DFT results

HSE06 hybrid DFT run on amorphous zinc-tin-oxygen (20 at.% Zn, 20 at.% Sn and 60 at.% O), Cl_i defect, arithmetic mean over sites (remark: this method failed its lab check; a learned potential made the glass) finished: (+/0) level relative to the valence band maximum = 2.05 eV, donor ionization energy (+/0) = 0.46 eV, acceptor ionization energy (0/-) = 1.28 eV, (0/-) level's depth below the conduction band minimum = 1.22 eV, (+/-) level relative to the valence band maximum = 1.66 eV, (+/-) level's depth below the conduction band minimum = 0.84 eV
HSE06 hybrid DFT run on amorphous HfO2, Si on O's site, mean over sites (remark: this method failed its lab check; a learned potential made the glass) finished: (-/2-) level relative to the valence band maximum = 4.34 eV, (-/2-) level's depth below the conduction band minimum = 1.31 eV, (2+/0) level relative to the valence band maximum = 3.81 eV, (2+/0) level's depth below the conduction band minimum = 1.84 eV, (0/2-) level relative to the valence band maximum = 4.44 eV, (0/2-) level's depth below the conduction band minimum = 1.21 eV